Computed values

| crystal | system | functional | ΔEf [eV] |
|---|---|---|---|
| PbO | neutral O vacancy in a sheet, 36-atom cell, O-rich | PBE | 3.5 |